MFM capacitor at V = 0 (film: Pca21 Hf0.5Zr0.5O2 (001), both electrodes: W (110)), 8 cation planes thick, ordered alloy, bcc W strained to fit the film, abrupt single-domain model, polarization counted from cubic fluorite, with Pt in place of the metal of the electrode's first plane at its top interface, polarized toward the top interface, at the interface that the polarization points away from
functional: r2SCAN+rVV10
remark: not checked against measurements; an electrode reconstructed
film–electrode spacing, measured from the outermost cations to the first electrode plane: 2.83 Å
Δz_buckling (first electrode layer): 0.23 Å
Bader charge summed over the near half of the electrode, per interface area: 3.67 e/nm²
average atoms-in-molecules (AIM) charge q(O) of the film's outermost oxygen: -1.25 e
signed distance from the film's outermost cation plane to its outermost oxygen atom (outward positive): 1.51 Å

2×1-reconstructed Ge(001), otherwise H-terminated, reaction C2H5* → H* + C2H4(g) (β-hydride elimination; the group's β H atom goes to the Ge atom that bore the alkyl) at the two atoms of one dimer (Ge-C2H5 and Ge-H), cell cross-section 2.56 nm² parallel to the surface
functional: r2SCAN+rVV10
remark: other bonds change too
TS distance between the H and Ge atoms that become bonded: 2.17 Å
TS bond length of the C–H bond that is cleaved: 1.72 Å
TS bond length of the shorter of the two Ge–C bonds that are cleaved: 2.87 Å
TS bond length of the longer of the two Ge–C bonds that are cleaved: 3.30 Å
minimum possible magnitude of the imaginary frequency at the saddle point: 908 cm-1

AlAs(110) slab, otherwise clean, reaction Cl* + H* → HCl(g) (recombinative desorption) at two top atoms that face each other across a trough (Al-Cl and As-H), calculated in a cell of 1.36 square nanometers
functional: r2SCAN+rVV10
remark: this method missed its lab check on barriers; no saddle was found
reaction barrier: 1.53 eV

the reaction Al(CH3)3* → Al(CH3)2* + CH3* on Al/Ir-terminated IrAl(110) precovered with 15.6 Ir per nm², 1.02 nm² cell
functional: harmonic transition-state theory on r2SCAN+rVV10//rev-vdW-DF2
remark: the same calculation in rev-vdW-DF2 missed its lab check on clean surfaces' barriers; an adsorbed state may be short-lived; no saddle, as the path falls straight to the products; may be too fast, as any rise to the separated fragments isn't counted; a reactant or product has no intact minimum
lg(k_rev/s⁻¹) at 300 °C, site-normalised, unit coverages: 10.2

pristine (110) surface of rutile TiO2, ordered monolayer of the alcohol C8H18O (R-OH → RO* + H*, R = octyl, H* on a surface anion), Γ = 2.61 molecules nm⁻², 1/cell
functional: rev-vdW-DF2
remark: sensitive to the slab's thickness
no. of gauche bonds in tails: 0 per cell
avg. no. of bonds to substrate: 1 per molecule
O(molecule)–Ti(surface) bond length: 1.84 Å

the aqueous reaction Cl2 + SiH(SiH3)3 → HCl + SiCl(SiH3)3, undissociated molecules at 1 mol/L in pure water, no explicit solvent
functional: LC-ωPBE-D3(BJ)/SMD//B3LYP-D4
remark: checked against only a few measurements
reaction free energy at 25 °C: -275.2 kJ/mol

monoclinic gallium sesquioxide, substitutional Cr on the Ga site, octahedral Ga site, neutral charge state with 3 unpaired electrons
functional: r2SCAN + T-matrix
remark: not checked against measurements; leaves out scattering by the defect's spin or reorientation
lowest phonon resonance frequency (sharp or broad resonance) in the scattering phase shifts: 5.3 THz

m-zirconium(IV) oxide, substitutional Ba on the Zr site, M_tot = 2 μ_B at q = +2, M_tot = 1 μ_B at q = +1
functional: HSE06 hybrid DFT
remark: the same atoms are lower as another defect; the carrier changes its orbital on the way; the host also self-traps holes; from an extrapolated curve; such barriers missed their lab check, and real ones can be far lower
classical barrier for hole capture at charge state +1 (configuration-coordinate diagram): 0.10 eV
activation barrier for capture of a hole at charge +1, Marcus model: 0.11 eV